## CeAl2Ge2 (P-3m1, no. 164)
r2SCAN+rVV10 results
density: 5.17 g/cm³
energy above competing phases: -29 meV/atom
cohesive energy: 4.49 eV/atom
states at Fermi level: 0.44 per eV per atom

## CuMg31O32 (P4/mmm, no. 123)
r2SCAN0 results
density: 3.79 g/cm³
energy above competing phases: 5 meV/atom

## CrPd8 (I4/mmm, no. 139)
r2SCAN results
density: 11.26 g/cm³
energy above competing phases: -7 meV/atom
cohesive energy: 4.11 eV/atom
states at Fermi level: 1.69 per eV per atom

## Ba8InRh7F40 (P-1, no. 2)
r2SCAN results
density: 5.55 g/cm³
energy above competing phases: 70 meV/atom
cohesive energy: 4.55 eV/atom

## Gd2SeBr2 (R-3m, no. 166)
r2SCAN+D4 results
density: 6.42 g/cm³
energy above competing phases: 9 meV/atom
states at Fermi level: 0.28 per eV per atom

## Sc2SbS (Pnma, no. 62)
r2SCAN+rVV10 results
density: 4.63 g/cm³
energy above competing phases: -5 meV/atom
cohesive energy: 5.23 eV/atom
states at Fermi level: 0.35 per eV per atom

## InSiTe3 (P-31m)
rev-vdW-DF2 results
density: 5.60 g/cm³
energy above competing phases: -43 meV/atom

## Ba2Ag2HfSe5 (C2/m, no. 12)
r2SCAN+rVV10 results
density: 6.70 g/cm³
energy above competing phases: 31 meV/atom
cohesive energy: 4.56 eV/atom

## RbZr2(AsO4)3 (R-3c)
r2SCAN results
density: 3.83 g/cm³
energy above competing phases: -40 meV/atom
cohesive energy: 5.33 eV/atom

## CoGe15Te8Se8 (P1, no. 1)
r2SCAN results
density: 5.62 g/cm³
energy above competing phases: 93 meV/atom
cohesive energy: 3.24 eV/atom

## ScCrC2 (P63/mmc)
r2SCAN results
density: 4.83 g/cm³
energy above competing phases: 3 meV/atom
cohesive energy: 6.07 eV/atom
states at Fermi level: 0.37 per eV per atom

## BiRuTe (P21/c, no. 14)
r2SCAN+rVV10 results
density: 10.38 g/cm³
energy above competing phases: 36 meV/atom
cohesive energy: 4.11 eV/atom